First-principles data

gas-phase dissociative ionization e⁻ + PH2(NEt2) → PH2 + NEt2⁺ (rearranged) + 2 e⁻ | ωB97M-V//ωB97X-D3(BJ) (remark: not checked against measurements) | thermochemical threshold energy at 0 K 7.86 eV